tetragonal NbBe12 (space group I4/mmm), neutral Be vacancy (14-fold site), 52-site supercell
functional: vdW-DF3-opt2
DOS near E_F (about ±0.4 eV): 0.225 states/eV per atom

rhombohedral VTi2Zr2N5 (space group R3m)
functional: DFT (r2SCAN)
DOS near E_F (about ±0.4 eV): 0.466 states/eV per atom

monoclinic Mo8P5 (space group Pm), neutral P vacancy (site 3 of 5), 26-site supercell
functional: DFT (PBEsol)
DOS near E_F (about ±0.4 eV): 0.654 states/eV per atom

Ba2CuO3 (space group Immm), Co substituting for Cu, 1 in 5
functional: DFT (r2SCAN)
DOS near E_F (about ±0.4 eV): 0.108 states/eV per atom
DOS spin polarization near E_F: 4.95 %
net spin magnetic moment per cell: 2.999 Bohr magnetons
largest on-site spin moment: 1.676 Bohr magnetons

Ba2MgZn3Al4 (space group P-4m2)
functional: DFT (PBEsol)
DOS near E_F (about ±0.4 eV): 0.536 states/eV per atom

HfZr2N3 (space group P-6m2), neutral Zr vacancy (site 3 of 3), 48-atom cell
functional: HISS
DOS near E_F (about ±0.4 eV): 0.198 states/eV per atom

triclinic Hf3Ge (space group P1), Ge-site Si, 1 out of 8
functional: hybrid DFT (HSE06)
DOS near E_F (about ±0.4 eV): 0.617 states/eV per atom

TiAl3-type InPd3, In-site Ge, 1 out of 8
functional: DFT (PBEsol)
DOS near E_F (about ±0.4 eV): 0.540 states/eV per atom